First-principles data

When VF4 (space group I4/mmm, #139) is calculated with r²SCAN+U+rVV10, the electron effective mass is 27.00 electron masses.

We ran r²SCAN+rVV10 on C24H24MnN6O4 (space group P-1, #2) and found that its electron effective mass is 4.60 electron masses.

When Ca2NpS4 (space group Pbam, #55) is calculated with r2SCAN meta-GGA, the electron effective mass is 9.70 electron masses.

We ran r²SCAN+rVV10 on ZrS2I2 (space group P-1, #2) and found that its electron effective mass is 3.00 electron masses.

We ran r²SCAN+rVV10 on C18H13Br2Cl (space group C2, #5) and found that its electron effective mass is 6.10 electron masses.

We ran r²SCAN+U on FeV3O8 (space group C2) and found that its electron effective mass is 2.20 electron masses.

We ran r²SCAN+rVV10 on Ag3InZrTe4 (space group P-43m, #215) and found that its electron effective mass is 0.84 electron masses.

When CaBi2PtO6 (space group R3) is calculated with r2SCAN meta-GGA, the electron effective mass is 0.79 electron masses.